## amorphous In-Zn oxide (In:Zn = 5:1), O atom (bonded to 3 In at 2.05 to 2.07 Å), defect-free, quenched sample 6
r2SCAN with semicore states results
remark: such values missed their lab check; a learned potential made the glass
oxygen-17 quadrupolar coupling C_Q: 5.10 MHz

## amorphous In-Zn-O with In:Zn = 1:2, O atom (bonded to 2 In and 1 Zn; to 2 In and 2 Zn without the defect; 2.88 Å from the defect) at an O vacancy with one H 2.9 Å away (charge -1; as H on metal; the missing O was bonded to 1 In and 3 Zn; the metals nearest to the vacant site are Zn at 1.5 Å, Zn at 1.6 Å, Zn at 1.9 Å, In at 2.7 Å and In at 2.9 Å)
LAK on r2SCAN geometries results
remark: such values missed their lab check; a learned potential made the glass; metals trap two of the electrons, and in HSE06 such forms are almost never as stable as charge +1
oxygen-17 quadrupolar coupling C_Q: 3.52 MHz

## amorphous In-Ga-Zn-O (In:Ga:Zn = 5:1:6), O atom (bonded to 4 In; 2.61 Å from the defect) at an O vacancy holding one H (charge -1; as H on metal; the missing O was bonded to 4 In; nearest metals In at 1.5 Å, In at 2.1 Å, In at 2.2 Å, In at 2.5 Å and Zn at 3.7 Å)
HSE06 on r2SCAN geometries results
remark: such values missed their lab check; a learned potential made the glass; it may ionize in a larger cell; metals trap two of the electrons, and in HSE06 such forms are almost never as stable as charge +1
oxygen-17 quadrupolar coupling C_Q: 2.63 MHz

## amorphous In-Ga-Zn oxide (In:Ga:Zn = 3:2:1), O atom (bonded to 3 In and 1 Ga at 1.96 to 2.32 Å), defect-free, quenched sample 4
r2SCAN with semicore states results
remark: such values missed their lab check; a learned potential made the glass
oxygen-17 quadrupolar coupling C_Q: 2.24 MHz

## amorphous In-Ga-O with In:Ga = 1:2, O atom (bonded to 3 In and 1 Ga; 3.71 Å from the defect) at interstitial H (charge -1; as a hydroxyl; nearest metals Ga at 2.3 Å, Ga at 2.5 Å, In at 2.5 Å, Ga at 2.9 Å and In at 3.0 Å)
HSE06 on r2SCAN geometries results
remark: such values missed their lab check; a learned potential made the glass; metals trap two of the electrons, and in HSE06 such forms are almost never as stable as charge +1; includes a lasting rearrangement of the glass
oxygen-17 quadrupolar coupling C_Q: -1.50 MHz

## amorphous Ga-Zn-O with Ga:Zn = 1:1, O atom (bonded to 1 Ga and 3 Zn at 1.84 to 2.17 Å), sample 5, generated by quenching, no defect introduced
LAK on r2SCAN geometries results
remark: such values missed their lab check; a learned potential made the glass
oxygen-17 quadrupolar coupling C_Q: 3.12 MHz

## amorphous In-Ga-Zn-O (In:Ga:Zn = 3:1:1), O atom (bonded to 3 In and 1 Zn; 3.15 Å from the defect) at an O vacancy holding one H (charge -1; as H on metal; the missing O was bonded to 3 In and 1 Zn; nearest metals In at 2.0 Å, Zn at 2.2 Å, In at 2.3 Å, In at 2.3 Å and Ga at 3.0 Å)
HSE06 on r2SCAN geometries results
remark: such values missed their lab check; a learned potential made the glass; it may ionize in a larger cell; metals trap two of the electrons, and in HSE06 such forms are almost never as stable as charge +1; includes a lasting rearrangement of the glass
oxygen-17 quadrupolar coupling C_Q: 2.37 MHz

## amorphous In-Ga-Zn-O (In:Ga:Zn = 10:1:1), O atom (bonded to 3 In; 3.02 Å from the defect) at an O vacancy holding one H (charge -1; as H on metal; the missing O was bonded to 3 In and 1 Ga; nearest metals In at 1.8 Å, Ga at 1.9 Å, In at 2.4 Å, In at 2.8 Å and In at 3.4 Å)
LAK on r2SCAN geometries results
remark: such values missed their lab check; a learned potential made the glass; it may ionize in a larger cell; metals trap two of the electrons, and in HSE06 such forms are almost never as stable as charge +1
oxygen-17 quadrupolar coupling C_Q: 5.39 MHz

## amorphous In-Ga-Zn oxide (In:Ga:Zn = 1:4:1), O atom (bonded to 2 Ga and 1 Zn; 3.94 Å from the defect) at an O vacancy (charge 0; the missing O was bonded to 1 In and 2 Ga; nearest metals In at 1.2 Å, Ga at 1.6 Å, Ga at 3.2 Å, Ga at 3.3 Å and Ga at 3.4 Å)
LAK on r2SCAN geometries results
remark: such values missed their lab check; a learned potential made the glass; includes a lasting rearrangement of the glass
oxygen-17 quadrupolar coupling C_Q: -4.98 MHz

## amorphous In-Zn oxide (In:Zn = 2:1), O atom (bonded to 2 In and 2 Zn; to 1 In and 2 Zn without the defect; 3.02 Å from the defect) at interstitial H (charge -1; as a hydroxyl; nearest metals In at 2.2 Å, In at 2.5 Å, Zn at 2.5 Å, In at 2.9 Å and Zn at 3.2 Å)
r²SCAN results
remark: such values missed their lab check; a learned potential made the glass; it may ionize in a larger cell; metals trap two of the electrons, and in HSE06 such forms are almost never as stable as charge +1
oxygen-17 quadrupolar coupling C_Q: -3.23 MHz
EFG tensor asymmetry: 0.11

## amorphous Ga-Zn oxide (Ga:Zn = 5:1), O atom (bonded to 2 Ga and 1 Zn at 1.81 to 2.07 Å), defect-free, quenched sample 7
LAK on r2SCAN geometries results
remark: such values missed their lab check; a learned potential made the glass; the sign means little, as η is near 1
oxygen-17 quadrupolar coupling C_Q: -5.07 MHz

## amorphous In-Ga-O with In:Ga = 1:5, O atom (bonded to 3 Ga at 1.83 to 1.95 Å) (the 3rd highest in coupling of 3 such), sample 7, generated by quenching, no defect introduced
LAK on r2SCAN geometries results
remark: such values missed their lab check; a learned potential made the glass
oxygen-17 quadrupolar coupling C_Q: 4.10 MHz

## amorphous In-Ga-Zn-O (In:Ga:Zn = 4:1:1), O atom (bonded to 2 In, 1 Ga and 1 Zn; 3.11 Å from the defect) at an O vacancy (charge 0; the missing O was bonded to 2 In and 1 Ga; nearest metals Ga at 1.6 Å, In at 1.8 Å, In at 2.5 Å, In at 3.3 Å and In at 3.5 Å)
HSE06 on r2SCAN geometries results
remark: such values missed their lab check; a learned potential made the glass
oxygen-17 quadrupolar coupling C_Q: -2.42 MHz

## amorphous-phase In2O3, O atom (bonded to 3 In at 2.03 to 2.06 Å), sample 6, generated by quenching, no defect introduced
LAK on r2SCAN geometries results
remark: such values missed their lab check; a learned potential made the glass
oxygen-17 quadrupolar coupling C_Q: 4.25 MHz

## amorphous In-Ga-Zn-O (In:Ga:Zn = 1:3:6), O atom (bonded to 1 In and 3 Zn; 3.24 Å from the defect) at an O vacancy (charge 0; the missing O was bonded to 4 Zn; nearest metals Zn at 1.6 Å, Zn at 1.8 Å, Zn at 1.9 Å, Zn at 2.6 Å and Ga at 3.5 Å)
HSE06 on r2SCAN geometries results
remark: such values missed their lab check; a learned potential made the glass
oxygen-17 quadrupolar coupling C_Q: -1.07 MHz

## amorphous In-Ga oxide (In:Ga = 1:1), O atom (bonded to 1 In and 2 Ga; 3.07 Å from the defect) at interstitial H (charge -1; as H on metal; nearest metals In at 1.7 Å, Ga at 2.7 Å, In at 2.8 Å, Ga at 2.8 Å and Ga at 3.4 Å)
HSE06 on r2SCAN geometries results
remark: such values missed their lab check; a learned potential made the glass; usually not the lowest form at this charge
oxygen-17 quadrupolar coupling C_Q: 5.76 MHz

## amorphous In-Ga-Zn-O (In:Ga:Zn = 5:1:3), O atom (bonded to 1 In, 1 Ga and 1 Zn; to 1 In and 2 Zn without the defect; 1.63 Å from the defect) at interstitial H (charge -1; as a hydroxyl; nearest metals Zn at 2.3 Å, In at 2.6 Å, Ga at 2.8 Å, In at 2.9 Å and Zn at 3.0 Å)
LAK on r2SCAN geometries results
remark: such values missed their lab check; a learned potential made the glass; it may ionize in a larger cell; metals trap two of the electrons, and in HSE06 such forms are almost never as stable as charge +1; the sign means little, as η is near 1
oxygen-17 quadrupolar coupling C_Q: -2.13 MHz

## low-density amorphous InGaZnO4 (4.75 g/cm³), O atom (bonded to 2 In and 1 Zn; 3.24 Å from the defect) at two interstitial H from a split H2 (charge 0; as one H on metal and a hydroxyl; the metals nearest to either H are In at 1.7 Å, Zn at 2.4 Å, Zn at 2.4 Å, In at 2.8 Å and Zn at 3.4 Å)
HSE06 on r2SCAN geometries results
remark: such values missed their lab check; a learned potential made the glass; the structure isn't a minimum in HSE06
oxygen-17 quadrupolar coupling C_Q: 4.85 MHz

## amorphous In-Ga-O with In:Ga = 2:1, O atom (bonded to 2 In and 1 Ga; 3.87 Å from the defect) at an O vacancy (charge +2; the missing O was bonded to 4 In; nearest metals In at 2.3 Å, In at 2.3 Å, In at 2.5 Å, In at 2.7 Å and Ga at 3.8 Å)
HSE06 on r2SCAN geometries results
remark: such values missed their lab check; a learned potential made the glass
oxygen-17 quadrupolar coupling C_Q: 5.42 MHz

## amorphous In-Ga-Zn oxide (In:Ga:Zn = 2:1:2), O atom (bonded to 2 In and 1 Ga; 3.76 Å from the defect) at an O vacancy (charge 0; the missing O was bonded to 1 In, 1 Ga and 1 Zn; nearest metals Ga at 1.6 Å, In at 1.6 Å, Zn at 2.0 Å, In at 3.3 Å and Zn at 3.4 Å)
HSE06 on r2SCAN geometries results
remark: such values missed their lab check; a learned potential made the glass
oxygen-17 quadrupolar coupling C_Q: 4.16 MHz

## amorphous In-Ga-Zn oxide (In:Ga:Zn = 2:3:1), O atom (bonded to 1 In and 2 Ga; 3.22 Å from the defect) at an O vacancy (charge 0; the missing O was bonded to 1 In and 2 Ga; nearest metals Ga at 1.6 Å, In at 1.7 Å, Ga at 2.2 Å, Zn at 2.9 Å and In at 3.1 Å)
r²SCAN results
remark: such values missed their lab check; a learned potential made the glass
oxygen-17 quadrupolar coupling C_Q: 4.97 MHz
EFG tensor asymmetry: 0.23

## amorphous In-Zn-O with In:Zn = 1:1, O atom (bonded to 4 Zn; 3.69 Å from the defect) at interstitial H (charge -1; as a hydroxyl; nearest metals In at 2.6 Å, Zn at 2.6 Å, In at 2.6 Å, In at 2.9 Å and Zn at 2.9 Å)
r²SCAN results
remark: such values missed their lab check; a learned potential made the glass; metals trap two of the electrons, and in HSE06 such forms are almost never as stable as charge +1; includes a lasting rearrangement of the glass
oxygen-17 quadrupolar coupling C_Q: -2.87 MHz
EFG tensor asymmetry: 0.23

## amorphous Ga-Zn-O with Ga:Zn = 2:1, O atom (bonded to 1 Ga and 2 Zn at 1.81 to 1.95 Å), sample 5, generated by quenching, no defect introduced
r2SCAN with semicore states results
remark: such values missed their lab check; a learned potential made the glass
oxygen-17 quadrupolar coupling C_Q: 4.52 MHz

## amorphous Ga-Zn-O with Ga:Zn = 1:5, O atom (bonded to 4 Zn at 1.94 to 1.97 Å), sample 7, generated by quenching, no defect introduced
r2SCAN with semicore states results
remark: such values missed their lab check; a learned potential made the glass
oxygen-17 quadrupolar coupling C_Q: 1.61 MHz

## amorphous Ga-Zn-O with Ga:Zn = 1:2, O atom (bonded to 1 Ga and 2 Zn; 3.88 Å from the defect) at an O vacancy holding one H (charge -1; as H on metal; the missing O was bonded to 1 Ga and 3 Zn; nearest metals Zn at 1.3 Å, Ga at 1.7 Å, Zn at 2.0 Å, Zn at 2.1 Å and Zn at 3.2 Å)
LAK on r2SCAN geometries results
remark: such values missed their lab check; a learned potential made the glass; it may ionize in a larger cell; metals trap two of the electrons, and in HSE06 such forms are almost never as stable as charge +1
oxygen-17 quadrupolar coupling C_Q: 4.54 MHz

## amorphous In-Ga-Zn-O (In:Ga:Zn = 1:1:2), O atom (bonded to 1 In and 2 Zn; 3.90 Å from the defect) at interstitial H (charge +1; as a hydroxyl; nearest metals Ga at 2.5 Å, Zn at 2.6 Å, Ga at 2.7 Å, In at 2.7 Å and In at 2.8 Å)
LAK on r2SCAN geometries results
remark: such values missed their lab check; a learned potential made the glass; includes a lasting rearrangement of the glass
oxygen-17 quadrupolar coupling C_Q: 4.87 MHz

## amorphous In-Ga-Zn oxide (In:Ga:Zn = 1:2:1), O atom (bonded to 2 In, 1 Ga and 1 Zn at 2.12 to 2.22 Å), defect-free, quenched sample 6
r2SCAN with semicore states results
remark: such values missed their lab check; a learned potential made the glass
oxygen-17 quadrupolar coupling C_Q: 4.36 MHz

## amorphous-phase Ga2O3, O atom (bonded to 2 Ga at 1.79 to 1.84 Å), sample 6, generated by quenching, no defect introduced
LAK on r2SCAN geometries results
remark: such values missed their lab check; a learned potential made the glass
oxygen-17 quadrupolar coupling C_Q: -5.64 MHz